## amorphous In-Ga-O with In:Ga = 2:1, O atom (bonded to 3 In; 2.98 Å from the defect) at an O vacancy holding one H (charge -1; as H on metal; the missing O was bonded to 2 In and 1 Ga; nearest metals In at 1.8 Å, In at 2.2 Å, Ga at 2.9 Å, Ga at 3.2 Å and Ga at 3.2 Å)
r²SCAN results
remark: such values missed their lab check; a learned potential made the glass; it may ionize in a larger cell; metals trap two of the electrons, and in HSE06 such forms are almost never as stable as charge +1
nuclear quadrupole coupling constant C_Q of ¹⁷O: 2.86 MHz
asymmetry ηQ of the quadrupole coupling tensor: 0.23

## amorphous In-Zn-O with In:Zn = 1:3, O atom (bonded to 4 Zn; 3.19 Å from the defect) at interstitial H (charge -1; as a hydroxyl; nearest metals Zn at 2.2 Å, In at 2.4 Å, Zn at 2.5 Å, In at 2.6 Å and Zn at 2.6 Å)
HSE06 on r2SCAN geometries results
remark: such values missed their lab check; a learned potential made the glass; it may ionize in a larger cell; metals trap two of the electrons, and in HSE06 such forms are almost never as stable as charge +1; includes a lasting rearrangement of the glass
nuclear quadrupole coupling constant C_Q of ¹⁷O: 4.06 MHz

## amorphous In-Ga-Zn-O (In:Ga:Zn = 1:2:1), O atom (bonded to 1 In and 3 Ga at 1.91 to 2.58 Å), no defects, quench #3
r2SCAN with semicore states results
remark: such values missed their lab check; a learned potential made the glass
nuclear quadrupole coupling constant C_Q of ¹⁷O: 4.77 MHz

## non-crystalline InGaZnO4, O atom (bonded to 1 In, 1 Ga and 2 Zn; 3.13 Å from the defect) at an O vacancy holding two H (charge +2; as one H on metal and a hydroxyl; the missing O was bonded to 1 In, 1 Ga and 1 Zn; nearest metals Ga at 1.8 Å, In at 2.4 Å, Zn at 2.5 Å, Zn at 3.0 Å and Ga at 3.6 Å)
HSE06 on r2SCAN geometries results
remark: such values missed their lab check; a learned potential made the glass
nuclear quadrupole coupling constant C_Q of ¹⁷O: 3.77 MHz

## amorphous In-Ga-Zn oxide (In:Ga:Zn = 1:1:2), O atom (bonded to 3 In and 1 Zn; 3.52 Å from the defect) at an O vacancy (charge +2; the missing O was bonded to 2 In and 2 Zn; nearest metals In at 2.0 Å, Zn at 2.4 Å, In at 2.5 Å, Zn at 3.2 Å and Zn at 3.3 Å)
r²SCAN results
remark: such values missed their lab check; a learned potential made the glass; includes a lasting rearrangement of the glass
nuclear quadrupole coupling constant C_Q of ¹⁷O: -2.43 MHz
asymmetry ηQ of the quadrupole coupling tensor: 0.39

## amorphous In-Zn-O with In:Zn = 1:5, O atom (of a hydroxyl; neighbours Zn at 2.01 Å (which has 4 O), Zn at 2.03 Å (4 O), Zn at 2.10 Å (4 O); H at 0.977 Å; 0.98 Å from the defect) at interstitial H (charge -1; as a hydroxyl; nearest metals In at 2.3 Å, Zn at 2.4 Å, Zn at 2.5 Å, Zn at 2.5 Å and Zn at 2.6 Å)
LAK on r2SCAN geometries results
remark: such values missed their lab check; a learned potential made the glass; metals trap two of the electrons, and in HSE06 such forms are almost never as stable as charge +1
nuclear quadrupole coupling constant C_Q of ¹⁷O: -5.83 MHz
asymmetry ηQ of the quadrupole coupling tensor: 0.09

## amorphous In-Ga-Zn oxide (In:Ga:Zn = 1:1:4), O atom (bonded to 1 In and 3 Zn at 2.00 to 2.23 Å), defect-free, quenched sample 1
HSE06 on r2SCAN geometries results
remark: such values missed their lab check; a learned potential made the glass
nuclear quadrupole coupling constant C_Q of ¹⁷O: 3.64 MHz

## amorphous In-Zn oxide (In:Zn = 5:1), O atom (bonded to 3 In and 1 Zn at 2.03 to 2.23 Å), defect-free, quenched sample 2
HSE06 on r2SCAN geometries results
remark: such values missed their lab check; a learned potential made the glass
nuclear quadrupole coupling constant C_Q of ¹⁷O: -1.29 MHz

## amorphous In-Ga-Zn-O (In:Ga:Zn = 4:2:3), O atom (bonded to 2 In and 1 Zn; to 2 In, 1 Ga and 1 Zn without the defect; 2.40 Å from the defect) at an O vacancy holding two H (charge 0; as two H on metals; the missing O was bonded to 2 In and 2 Ga; nearest metals Ga at 1.7 Å, Ga at 2.2 Å, In at 2.4 Å, In at 2.4 Å and Zn at 3.6 Å)
LAK on r2SCAN geometries results
remark: such values missed their lab check; a learned potential made the glass
nuclear quadrupole coupling constant C_Q of ¹⁷O: 3.95 MHz

## amorphous In-Ga-Zn oxide (In:Ga:Zn = 3:1:2), O atom (bonded to 2 In and 1 Zn; 3.09 Å from the defect) at an O vacancy holding two H (charge +2; as one H on metal and a hydroxyl; the missing O was bonded to 4 In; nearest metals In at 2.0 Å, In at 2.2 Å, In at 2.3 Å, In at 2.5 Å and Ga at 3.5 Å)
r²SCAN results
remark: such values missed their lab check; a learned potential made the glass; includes a lasting rearrangement of the glass
nuclear quadrupole coupling constant C_Q of ¹⁷O: 5.34 MHz
asymmetry ηQ of the quadrupole coupling tensor: 0.58

## amorphous In-Ga-Zn-O (In:Ga:Zn = 10:1:1), O atom (bonded to 3 In; 3.44 Å from the defect) at interstitial H (charge +1; as a hydroxyl; nearest metals Ga at 2.4 Å, In at 2.6 Å, In at 2.9 Å, In at 3.1 Å and In at 3.3 Å)
HSE06 on r2SCAN geometries results
remark: such values missed their lab check; a learned potential made the glass; includes a lasting rearrangement of the glass
nuclear quadrupole coupling constant C_Q of ¹⁷O: 5.69 MHz

## amorphous In-Ga-Zn-O (In:Ga:Zn = 1:3:2), O atom (bonded to 2 In and 1 Ga; 3.00 Å from the defect) at interstitial H (charge -1; as H on metal; nearest metals Zn at 1.8 Å, In at 1.8 Å, Ga at 2.6 Å, Zn at 2.9 Å and Zn at 3.0 Å)
r²SCAN results
remark: such values missed their lab check; a learned potential made the glass; usually not the lowest form at this charge
nuclear quadrupole coupling constant C_Q of ¹⁷O: 4.83 MHz
asymmetry ηQ of the quadrupole coupling tensor: 0.43

## amorphous In-Ga-Zn-O (In:Ga:Zn = 2:1:1), O atom (bonded to 2 Ga and 1 Zn; 3.64 Å from the defect) at an O vacancy (charge +2; the missing O was bonded to 2 In and 1 Zn; nearest metals In at 2.5 Å, In at 2.5 Å, Zn at 2.6 Å, Ga at 2.7 Å and Ga at 3.4 Å)
r²SCAN results
remark: such values missed their lab check; a learned potential made the glass
nuclear quadrupole coupling constant C_Q of ¹⁷O: 4.81 MHz
asymmetry ηQ of the quadrupole coupling tensor: 0.73

## non-crystalline In2O3, O atom (neighbours In at 2.01 Å (which has 5 O), In at 2.06 Å (5 O), In at 2.12 Å (6 O); 2.94 Å from the defect) at an O vacancy (charge +2; the missing O was bonded to 4 In; nearest metals In at 2.5 Å, In at 2.6 Å, In at 2.6 Å, In at 2.8 Å and In at 3.3 Å)
LAK on r2SCAN geometries results
remark: such values missed their lab check; a learned potential made the glass; the sign means little, as η is near 1
nuclear quadrupole coupling constant C_Q of ¹⁷O: -4.24 MHz
asymmetry ηQ of the quadrupole coupling tensor: 0.93

## amorphous In-Ga-Zn-O (In:Ga:Zn = 2:1:3), O atom (bonded to 1 In, 2 Ga and 1 Zn; 2.90 Å from the defect) at an O vacancy (charge 0; the missing O was bonded to 2 In and 1 Zn; nearest metals Zn at 1.7 Å, In at 1.9 Å, In at 2.1 Å, In at 3.3 Å and Zn at 3.5 Å)
HSE06 on r2SCAN geometries results
remark: such values missed their lab check; a learned potential made the glass; it may ionize in a larger cell
nuclear quadrupole coupling constant C_Q of ¹⁷O: 3.94 MHz

## non-crystalline Ga2O3, O atom (bonded to 3 Ga at 1.87 to 1.95 Å) (the 3rd highest in coupling of 3 such), no defects, quench #1
r2SCAN with semicore states results
remark: such values missed their lab check; a learned potential made the glass
nuclear quadrupole coupling constant C_Q of ¹⁷O: 5.40 MHz